Calculated properties

Crystal; Space group; Theory; Result; lab value
NH4Cu(HSeO3)2Cl; P212121; r2SCAN+U; "density 3.13 g/cm³; energy above competing phases 45 meV/atom"; -
silver zinc gallium sulfide (AgZnGaS3); C222; r2SCAN meta-GGA; "density 4.51 g/cm³; energy above competing phases 34 meV/atom; cohesive energy 3.37 eV/atom"; -
zirconium nickel boride (ZrNi5B2); Amm2; r2SCAN meta-GGA; "density 8.02 g/cm³; energy above competing phases 144 meV/atom; cohesive energy 5.49 eV/atom; states at Fermi level 0.40 per eV per atom"; -
HgZnSn2As4; I-4; r2SCAN+rVV10; "density 6.30 g/cm³; energy above competing phases 14 meV/atom; cohesive energy 2.84 eV/atom; states at Fermi level 0.002 per eV per atom"; -
Mn-Rh-In compound MnRh4In3; P4/mmm; r2SCAN meta-GGA; "density 10.62 g/cm³; energy above competing phases 0 meV/atom; cohesive energy 4.56 eV/atom; states at Fermi level 0.19 per eV per atom"; -
Sc2GeO5; Amm2; r2SCAN meta-GGA; "density 4.14 g/cm³; energy above competing phases 114 meV/atom; cohesive energy 6.27 eV/atom"; -
monoclinic ZrO2; -; r2SCAN+rVV10; "density 5.84 g/cm³; energy above competing phases -375 meV/atom; cohesive energy 7.69 eV/atom"; density = 5.7 g/cm³ (monoclinic), cohesive energy = 7.59 eV per atom (atomization enthalpy at 298 K, from measured heats, thermochemical cycle)
Ru-Ir compound Ru5Ir; P-62m; r2SCAN+rVV10; "density 14.31 g/cm³; energy above competing phases 0 meV/atom; cohesive energy 6.88 eV/atom; states at Fermi level 0.71 per eV per atom"; -
Tb-Ru-Pt compound Tb2RuPt; P4/mmm; r2SCAN+rVV10; "density 12.68 g/cm³; energy above competing phases -7 meV/atom; states at Fermi level 0.26 per eV per atom"; -
Y5Cu2Bi; I4/mcm; r2SCAN meta-GGA; "density 6.26 g/cm³; energy above competing phases 2 meV/atom; cohesive energy 4.25 eV/atom; states at Fermi level 0.95 per eV per atom"; -
Zr6BI12; R-3; r2SCAN+rVV10; "density 5.58 g/cm³; energy above competing phases -33 meV/atom; cohesive energy 4.27 eV/atom; states at Fermi level 0.20 per eV per atom"; -
Sc4Mg3Zn; P4/mmm; r2SCAN meta-GGA; "density 3.00 g/cm³; energy above competing phases 10 meV/atom; cohesive energy 2.96 eV/atom; states at Fermi level 0.97 per eV per atom"; -
Ho3Co2Al5; P4/mbm; r2SCAN meta-GGA; "density 6.84 g/cm³; energy above competing phases 1 meV/atom; states at Fermi level 0.59 per eV per atom"; -
Zn3BeTe4; P-43m; r2SCAN+rVV10; "density 5.58 g/cm³; energy above competing phases 12 meV/atom; cohesive energy 2.87 eV/atom"; -
neodymium boride (NdB6); Pm-3m; r2SCAN meta-GGA; "density 4.94 g/cm³; energy above competing phases -96 meV/atom; states at Fermi level 0.10 per eV per atom"; density = 4.93 g/cm³
cerium magnesium nitride (Ce4MgN5); I4/mmm; r2SCAN meta-GGA; "density 7.11 g/cm³; energy above competing phases 30 meV/atom; cohesive energy 5.67 eV/atom; states at Fermi level 0.50 per eV per atom"; -